DFT results

Sr2UNiO6 in No. 225; HISS; highest spin magnetic moment among all atomic sites: 1.719 μB
Na4NpO5 in No. 87; BLYP+U; highest spin magnetic moment among all atomic sites: 1.272 μB
Sr2GdNbO6 in P21/c, Y substituting for Sr, 25% Y; r2SCAN; highest spin magnetic moment among all atomic sites: 6.917 μB
NiWO4 in No. 13, (010) facet, 16.9 Å film; r²SCAN+rVV10 (remark: not the ground state); highest spin magnetic moment among all atomic sites: 1.689 μB
β-Si3N4, substitutional niobium on the silicon site (Nb_Si), 4.17% Nb; HSE06 (remark: doubtful: differences from other cells or methods may come from unequal k-meshes, smearings or other settings); highest spin magnetic moment among all atomic sites: 0.469 μB
beta-ZnMoO4, substitutional hydrogen on the oxygen site (H_O) (2-fold site), 1 in 16; r2SCAN (remark: doubtful: two programs disagree under PBEsol); highest spin magnetic moment among all atomic sites: 0.479 μB
La2GdAl3F18 in Immm; HISS; highest spin magnetic moment among all atomic sites: 6.915 μB
BaSrV4Mo2O16 in No. 12; r2SCAN; highest spin magnetic moment among all atomic sites: 1.392 μB
InAl7As8 in Pmm2, neutral As vacancy (site 5 of 6), 32-atom cell; r2SCAN; highest spin magnetic moment among all atomic sites: 0.091 μB
Y2MnSe2S2 in No. 74; PBEsol; highest spin magnetic moment among all atomic sites: 4.221 μB; enthalpy of mixing ΔH_mix from the Fd-3m end members Y2MnS4 and Y2MnSe4: 3.553 meV atom⁻¹
alpha-Li2O, substitutional germanium on the oxygen site (Ge_O), 1 in 16; r2SCAN (remark: doubtful: two programs disagree under PBEsol); highest spin magnetic moment among all atomic sites: 0.702 μB
Cs2RhF4Cl2 in I4/mmm; BEEF-vdW; highest spin magnetic moment among all atomic sites: 0.722 μB
NbCr2Se6 in No. 12; HSE06; highest spin magnetic moment among all atomic sites: 3.085 μB
InAl3P3As in Pmm2, neutral Al vacancy (site 3 of 3), 32-atom cell; LDA; highest spin magnetic moment among all atomic sites: 0.123 μB
Ba3NiGe2O8 in P-3m1; r²SCAN+rVV10; highest spin magnetic moment among all atomic sites: 1.722 μB
V2WMoTe8 in No. 156; LDA (remark: doubtful: the moment doesn't fit the electron count, so bands are partly filled on this k-mesh); highest spin magnetic moment among all atomic sites: 0.529 μB
U2O2Te in No. 139, (101) facet, 11.1 Å film; PBEsol+SOC; highest spin magnetic moment among all atomic sites: 2.312 μB; max. abs. orbital moment on a single atom: 3.009 μB
LiAgPbMnCl6 in R3; PBEsol+U; highest spin magnetic moment among all atomic sites: 4.465 μB
ScV3O6 in No. 146; HSE06; highest spin magnetic moment among all atomic sites: 1.882 μB
Sr2CuF8 in C2/m; HSE06; highest spin magnetic moment among all atomic sites: 0.567 μB; 50th-percentile optical transition energy: 4.908 eV
NaTmS2O8 in P21/m, (010) surface, 6.9 Å film; HSE06; highest spin magnetic moment among all atomic sites: 1.950 μB
MgMnBi2S4Br2 in No. 12, (100) facet, 12.5 Å film; HSE06 (remark: not the ground state); highest spin magnetic moment among all atomic sites: 4.528 μB
Fe2GeO5 in No. 63, (001) facet, 14.2 Å film; HSE06; highest spin magnetic moment among all atomic sites: 4.118 μB
H4MnAs3NS6 in No. 146; r2SCAN; highest spin magnetic moment among all atomic sites: 4.441 μB
Ca2MnO4 in No. 55, (010) facet, 13.9 Å film; PBEsol+U; highest spin magnetic moment among all atomic sites: 3.198 μB
perovskite CaFeO3 in No. 62, (100) facet, 10.5 Å film; HSE06; highest spin magnetic moment among all atomic sites: 3.534 μB
ScIn2CrO6 in No. 146; r²SCAN+rVV10; highest spin magnetic moment among all atomic sites: 2.576 μB
CaNi4O8 in R-3m; r2SCAN; highest spin magnetic moment among all atomic sites: 1.686 μB
BaMnAs2O8 in C2/m, (100) surface, 8.1 Å film; HISS (remark: not the ground state); highest spin magnetic moment among all atomic sites: 2.563 μB
Y2V2O7 in No. 12, (110) facet, 10.7 Å film; r²SCAN+D3(BJ); highest spin magnetic moment among all atomic sites: 1.284 μB
IrNi2AgO6 in No. 146; HSE06 (remark: doubtful); highest spin magnetic moment among all atomic sites: 1.611 μB
HfGe4SiN8 in R3m, neutral Ge vacancy (4-fold site), 28-atom cell; TASK; highest spin magnetic moment among all atomic sites: 0.695 μB